First-principles data

monoclinic Ge₂La₂Te₇ (space group C2/m, monoclinic) by GGA-PBEsol => ⟨d⟩ from the La site to its 4 NNs 3.169 Å
LaSiO (space group C2/m) by GGA-PBEsol => ⟨d⟩ from the La site to its 4 NNs 2.384 Å